Simulation summary

Calculations on KSr2AsCl2 in P-6m2 with PET-MAD-S 1.6 (machine-learned potential) yield a formation energy from the elements of -2.0 eV per atom.
With r2SCAN meta-GGA, we obtain for a 2D sheet of Ta₂NiTe₅ a formation energy from the elements of -0.4 eV per atom.
With DFT (PBE), we obtain for In₃AlN₂P₂ in P3m1, No. 156 a formation energy from the elements of 0.0 eV per atom.
Calculations on LuCuPF in R3m, No. 160 with optB88-vdW (remark: doubtful: it includes the strain energy of another functional's geometry) yield a formation energy from the elements of -1.8 eV per atom.
Calculations on spinel MgNi₂O₄ (ferromagnetic) with r2SCAN meta-GGA (remark: doubtful: it includes the strain energy of another functional's geometry) yield a formation energy from the elements of -1.6 eV per atom.
With SevenNet-0 (machine-learned potential), we obtain for NiCo₂TiAl₂ in P4̄m2, No. 115 a formation energy from the elements of 0.0 eV per atom.
Calculations on Pt₃Zn₃SnSb in Pmm2, No. 25 with DFT (PBE) yield a formation energy from the elements of -0.2 eV per atom.
With DFT (PBEsol), we obtain for SnHgSTe in R3m, No. 160 (remark: doubtful: it includes the strain energy of another functional's geometry) a formation energy from the elements of -0.1 eV per atom.